CaYPt2(110) surface [Fm-3m], 9.7 Å film by r²SCAN+SOC -> calculated electronic band gap 0.00 eV
MgZn4S3Te2(11-20) surface [R3m], 8.0 Å film by hybrid DFT (HSE06) -> calculated electronic band gap 2.95 eV
HfTi4C5 [C2/m] by hybrid DFT (HSE06) -> calculated electronic band gap 0.00 eV
Pb4Cd2Te3Se3 [C2] by DSH+SOC -> calculated electronic band gap 0.49 eV
CsZnInP2(010) surface [C2/m], 8.3 Å film by hybrid DFT (HSE06) -> calculated electronic band gap 1.32 eV
CaZrO3 [Cmcm] by hybrid DFT (HSE06) -> calculated electronic band gap 4.63 eV
GaSiO3(10-10) surface [P-31m], 8.1 Å film by vdW-DF2 -> calculated electronic band gap 3.06 eV
AgZnGaSe3 [Cm], (010) surface, 10.0 Å film by r²SCAN+SOC -> calculated electronic band gap 1.73 eV